{"formula": "hydroxylated m-HfO2(-111) slab with 2.3 singly coordinated and 2.3 bridge-bonded OH groups per nm² of surface", "case": "N atom (in C10H24N3W; bonded to 2 C and W, and to Hf of the surface) of the adsorbed product of the step O-H* + W(NtBu)2(NMe2)2 → O-W(NtBu)2(NMe2)* + HNMe2, θ = 0.76 nm⁻²", "xc": "HSE06 ΔSCF on r2SCAN+rVV10 geometries", "remark": "not checked against measurements; the product may have lower forms", "core-level N 1s binding-energy shift (relative to N bonded to 2 C and W in gaseous W(NtBu)2(NMe2)2) [eV]": 0.14}
{"formula": "F-terminated α-cristobalite SiO2(101) (4.9 F/nm²)", "case": "N atom (bonded to 2 C and Si) of intact adsorbed SiMe2(NMe2)2, θ = 0.61 nm⁻²", "xc": "r2SCAN ΔSCF on r2SCAN+rVV10 geometries", "remark": "not checked against measurements", "core-level N 1s binding-energy shift (relative to N bonded to 2 C and Si in gaseous SiMe2(NMe2)2) [eV]": 1.22, "initial-state part of the N 1s shift (relative to N bonded to 2 C and Si in gaseous SiMe2(NMe2)2) [eV]": 1.75, "final-state (screening) part of the N 1s shift (relative to N bonded to 2 C and Si in gaseous SiMe2(NMe2)2) [eV]": -0.53}
{"formula": "monoclinic HfO2(010) between TiN(001) electrodes with 3.7 more O per nm²", "case": "N atom (bonded to 5 Ti at 2.05 to 2.10 Å; 2.2 Å from the defect's centre; 4.2 Å into the electrode from the electrode's outer plane) at a Ti vacancy (4.2 Å into the electrode from the electrode's outer plane) in a stack", "xc": "PBEsol ΔSCF on r2SCAN geometries", "remark": "atoms' shifts narrowly missed their lab check; one small model of the interface", "core-level N 1s binding-energy shift (relative to the same atom without the defect) [eV]": -0.57, "initial-state part of the N 1s shift (relative to the same atom without the defect) [eV]": -0.52, "final-state (screening) part of the N 1s shift (relative to the same atom without the defect) [eV]": -0.05}